Calculated properties

Compound & Symmetry & Method & Result \\
\hline
In$_3$GaAl$_4$Sb$_8$ & Pm & HISS & computed widest band gap in the vicinity of the Fermi level 1.202 eV; computed E$_{gap}$ (HOMO-LUMO) 1.202 eV \\
Cu$_4$In$_4$SeS$_7$ & Imm2 & B3LYP & onset of the high-absorption region (α ≥ 10/μm) 2.668 eV; R at 589 nm 21.86 %; refractive index n (λ = 589 nm) 2.714; extinction coefficient at 589 nm 0.314; refractive index n (λ = 193 nm) 2.510; extinction coefficient at 193 nm 1.528 \\